First-principles data

Mg2AgInSe4 (Cm), Pb_{Ag} center, 1 in 4 by PET-MAD-S 1.6+D3(BJ) (machine-learned potential) → energy of substitution 0.4 eV
GaAl3N4 (P-4m2), Cd_{Al} center (site 2 of 2), 1 in 24 by HSE06 (remark: doubtful: it includes the strain energy of another functional's geometry) → energy of substitution 6.6 eV
Sn6CGe5 (P1), P_{Ge} center (site 5 of 5), 1 in 10 by HSE06 → energy of substitution 0.0 eV
Nb4VRu (P4/mmm), Pt substituting for Ru, 1 in 4 by HSE06 → energy of substitution 0.1 eV